Simulation summary

Compound, Symmetry, Method, Plasma frequency [eV], Root mean square (RMS) electron velocity on the Fermi surface [×10⁵ m/s], λ × ρ_0 [×10⁻¹⁶ Ω m²], Lowest plasma frequency ω_p [eV], Largest principal plasma frequency [eV], ρλ product along the best axis [×10⁻¹⁶ Ω m²]
hexagonal Sc6CoGa2, P-62m, r²SCAN, 2.69, 3.27, 24.8, 1.64, 4.05, 12.1